r²SCAN run on hexagonal AlTi2C [P63/mmc], added Sn atom, having taken the site of one Al, which it pushed off finished: Sn magnetic moment = 0 μB, trace of the relaxation volume tensor = 15.2 Å³, closest Sn-Ti contact = 2.89 Å, closest Sn-Al contact = 3.09 Å